DFT results

formula & case & theory & remark & mean initial-state chemical shift in O 1s binding energy with respect to the same sites in the defect-free host [eV] \\
\hline
low-density non-crystalline InGaZnO4 (mass density 4.75 g/cm³) & 11 O atoms (those within 4 Å of the defect) at an O vacancy holding two H (charge 0; as two H on metals; the missing O was bonded to 1 Ga and 2 Zn; nearest metals Ga at 1.8 Å, Zn at 2.0 Å, Zn at 2.8 Å, In at 2.9 Å and Ga at 3.7 Å) & DFT (r2SCAN) & not checked against measurements; a learned potential made the glass & -0.13 \\